DFT results

the gas-phase ion-pair formation e⁻ + AlMe2(NEt2) → AlMe(NEt2)⁺ + CH3⁻ + e⁻ was studied in r2SCAN-D4//ωB97X-D3(BJ) (remark: not checked against measurements), where its thermochemical threshold Eth(0 K) equals 9.22 eV.
Within r2SCAN-D4//ωB97X-D3(BJ), the gas-phase dissociative electron attachment e⁻ + ZnEt(NCO) → Zn(NCO)⁻ + C2H5 (remark: not checked against measurements) is found to have a thermochemical threshold Eth(0 K) of 0.69 eV.
H atom elimination from RhHCl2 upon gas-phase electron capture to leave the RhCl2⁻ anion was studied in ωB97M-V//ωB97X-D3(BJ) (remark: not checked against measurements; a ground state's spin is unsure), where its thermochemical threshold Eth(0 K) equals -1.14 eV.
Within r2SCAN-D4//ωB97X-D3(BJ), the gas-phase dissociative ionization e⁻ + BCl(NMe2) → BCl⁺ + NMe2 + 2 e⁻ (remark: not checked against measurements) is found to have a thermochemical threshold Eth(0 K) of 13.41 eV.
Within PBE0-D3(BJ)//ωB97X-D3(BJ), the gas-phase dissociative ionization e⁻ + InH2(NHtBu) → InH(NHtBu) + H⁺ + 2 e⁻ (remark: not checked against measurements) is found to have a thermochemical threshold Eth(0 K) of 16.55 eV.
the gas-phase dissociative ionization e⁻ + RhCp(NMe3) → Rh(NMe3) + Cp⁺ + 2 e⁻ was studied in PBE0-D3(BJ)//ωB97X-D3(BJ) (remark: not checked against measurements), where its thermochemical threshold Eth(0 K) equals 11.69 eV.
O⁺ fragment ion production via e⁻ + BrO2 → BrO + O⁺ + 2e⁻ in the gas phase was studied in B2GP-PLYP-D3(BJ)//ωB97X-D3(BJ) (remark: not checked against measurements), where its thermochemical threshold Eth(0 K) equals 15.79 eV.
Within ωB97M-V//ωB97X-D3(BJ), the gas-phase dissociative ionization e⁻ + CF3CH=CF2 → CF2=CH + CF3⁺ + 2 e⁻ (parent molecule: 1,1,3,3,3-pentafluoropropene) is found to have a thermochemical threshold Eth(0 K) of 13.75 eV.
the gas-phase ion-pair formation e⁻ + ZrCl3(NH2) → ZrCl3⁺ + NH2⁻ + e⁻ was studied in B2GP-PLYP-D3(BJ)//ωB97X-D3(BJ) (remark: not checked against measurements), where its thermochemical threshold Eth(0 K) equals 11.46 eV.
the gas-phase dissociative electron attachment e⁻ + BCl(OMe) → B(OMe) + Cl⁻ was studied in PBE0-D3(BJ)//ωB97X-D3(BJ) (remark: not checked against measurements), where its thermochemical threshold Eth(0 K) equals -0.11 eV.
the gas-phase dissociative ionization e⁻ + Ti(NH2)3(NMe2) → Ti(NH2)2(NMe2)⁺ + NH2 + 2 e⁻ was studied in PBE0-D3(BJ)//ωB97X-D3(BJ) (remark: not checked against measurements), where its thermochemical threshold Eth(0 K) equals 9.60 eV.
Within B2GP-PLYP-D3(BJ)//ωB97X-D3(BJ), the gas-phase ion-pair formation e⁻ + InMe(OMe) → InMe⁺ + OCH3⁻ + e⁻ (remark: not checked against measurements) is found to have a thermochemical threshold Eth(0 K) of 7.67 eV.
Within CCSD(T)//ωB97X-D3(BJ), the gas-phase ion-pair formation e⁻ + ZrF(NH2) → Zr(NH2)⁺ + F⁻ + e⁻ (remark: not checked against measurements; a ground state's spin is unsure) is found to have a thermochemical threshold Eth(0 K) of 9.43 eV.
F⁺ fragment ion production via e⁻ + BF3(OH2) → BF2(OH2) + F⁺ + 2e⁻ in the gas phase was studied in CCSD(T)//ωB97X-D3(BJ) (remark: not checked against measurements), where its thermochemical threshold Eth(0 K) equals 24.75 eV.
Within ωB97M-V//ωB97X-D3(BJ), the gas-phase dissociative electron attachment e⁻ + MnH(CO)5 → Mn(CO)5 + H⁻ (remark: not checked against measurements) is found to have a thermochemical threshold Eth(0 K) of 2.12 eV.
the gas-phase dissociative ionization e⁻ + Ti(NMe2)2(OH) → Ti(NMe2)2 + OH⁺ + 2 e⁻ was studied in ωB97M-V//ωB97X-D3(BJ) (remark: not checked against measurements), where its thermochemical threshold Eth(0 K) equals 18.26 eV.
Within r2SCAN-D4//ωB97X-D3(BJ), F⁺ fragment ion production via e⁻ + InF2(NH2) → InF(NH2) + F⁺ + 2e⁻ in the gas phase (remark: not checked against measurements) is found to have a thermochemical threshold Eth(0 K) of 22.04 eV.
the electron-induced heterolytic cleavage SeO(OH) → Se(OH)⁺ + O⁻ in the gas phase was studied in CCSD(T)//ωB97X-D3(BJ) (remark: not checked against measurements), where its thermochemical threshold Eth(0 K) equals 11.85 eV.
Within CCSD(T)//ωB97X-D3(BJ), the electron-induced heterolytic cleavage C4H2 → CHCCC⁺ + H⁻ in the gas phase (parent molecule: butadiyne) (remark: not checked against measurements) is found to have a thermochemical threshold Eth(0 K) of 15.12 eV.
Within ωB97M-V//ωB97X-D3(BJ), the gas-phase dissociative electron attachment e⁻ + GeH3(NHMe) → GeH3⁻ + NHMe (remark: not checked against measurements) is found to have a thermochemical threshold Eth(0 K) of 1.60 eV.
the gas-phase dissociative electron attachment e⁻ + CdMe2 → CdMe + CH3⁻ was studied in CCSD(T)//ωB97X-D3(BJ) (remark: not checked against measurements), where its thermochemical threshold Eth(0 K) equals 2.62 eV.
Within CCSD(T)//ωB97X-D3(BJ), the gas-phase dissociative ionization e⁻ + AsH2(vinyl) → AsH(vinyl)⁺ + H + 2 e⁻ (remark: not checked against measurements) is found to have a thermochemical threshold Eth(0 K) of 11.11 eV.
Within ωB97M-V//ωB97X-D3(BJ), the gas-phase dissociative electron attachment e⁻ + AlH2(OtBu) → AlH2⁻ + OtBu (remark: not checked against measurements) is found to have a thermochemical threshold Eth(0 K) of 3.95 eV.
Within ωB97M-V//ωB97X-D3(BJ), the loss of I⁻ from CHI3 on gas-phase electron attachment to leave neutral CHI2 (remark: not checked against measurements) is found to have a thermochemical threshold Eth(0 K) of -1.08 eV.